We ran r2SCAN meta-GGA on near-interface oxygen vacancy in a-SiO₂/a-InGaZnO₄, structural model 2 (5.4 Å into the amorphous SiO2 from interface 1, total charge 0, reaction: Si-Si + a free H atom → Si• + H-Si, or a bridge of H) (remark: one path at one site in one model; the start was held apart, and is no minimum; a doubtful saddle; no saddle lies above both ends; not checked against measurements) and found that its E_a (forward) is 0.00 eV.
When a Si dangling bond (backed by two Si and one Ge, a centre of the Pb family) near the interface of SiO₂ on Si₀.₇₅Ge₀.₂₅(001) strained to the silicon lattice (0.9 Å into the Si0.75Ge0.25 from interface 1, total charge 0, reaction: Si-H + H′2 → Si-H′ + HH′) is calculated with HISS (remark: one path at one site in one model; the same calculation in HSE06 missed its lab check), the E_a (forward) is 2.71 eV, the reverse barrier is 2.61 eV and the energy of the final state relative to the initial state is 0.10 eV.
We ran HSE06 hybrid DFT on an O vacancy near the interface of SiO2 on Si(001) (5.9 Å into the amorphous SiO2 from interface 1, total charge 0, reaction: Si-Si + HF → Si-F + H-Si) (remark: one path at one site in one model; not checked against measurements) and found that its E_a (forward) is 0.80 eV, its reverse barrier is 2.69 eV and its energy of the final state relative to the initial state is -1.89 eV.
We ran RPBE on a C dangling bond back-bonded to three Si atoms near the interface of SiO₂ on the polar (0001) and (000-1) faces of 4H-SiC (0.8 Å into the 4H-SiC from interface 2, the C face, (000-1), of 4H-SiC against SiO2, total charge 0, reaction: C-H → bare C + H in a nearby bond) (remark: one path at one site in one model; the same calculation in HSE06 missed its lab check) and found that its E_a (forward) is 3.38 eV, its reverse barrier is 0.25 eV and its energy of the final state relative to the initial state is 3.13 eV.